Computed values

| crystal | space group | case | theory | result |
|---|---|---|---|---|
| monoclinic Al1 As2 B3 N1 P1 | Cm, No. 8 | - | HSE06 | E_f 0.02 eV/atom |
| LiSi2As3 | Imm2 | - | SevenNet-l3i5 (machine-learned potential) | E_f -0.22 eV/atom |
| YPt3P | P4mm | -1% biaxial strain in the (001) plane | r2SCAN | average DOS within approximately ±0.2 eV of the Fermi level 0.396 states/eV per atom; E_strained − E_unstrained 3.170 meV atom⁻¹; mean in-plane stress (negative in compression) -3.084 GPa |
| tetragonal Al2 In1 N5 Sc2 | I4mm, No. 107 | - | PBEsol | cell volume per atom 10.5 Å³ per atom |